With HSE06 hybrid DFT, we obtain for Na7Lu8PdS16 (C2/m) a mass density of 5.24 g/cm3 and an energy above the convex hull of competing phases of 34 meV per atom.
Calculations on the (211) L21 ScAu2In surface with GGA-PBEsol yield a work function φ of 4.08 eV.